First-principles data

| Crystal | Case | Method | Hf-I internuclear distance for the bond broken in going from reactants to products [Å] | Hf-I MBO (bond broken on reaction) | Zn-C internuclear distance for the bond broken in going from reactants to products [Å] | Zn-C MBO (bond broken on reaction) | Hf-C bond distance (bond that forms during the reaction) [Å] | Hf-C MBO (bond formed on reaction) |
|---|---|---|---|---|---|---|---|---|
| post-reactive complex for HfI4 + Zn(C2H5)2 → Hf(C2H5)I3 + Zn(C2H5)I (ligand exchange, gas phase) | singlet | ωB97X-D3(BJ) | 2.90 | 0.65 | 4.64 | 0.00 | 2.17 | 1.10 |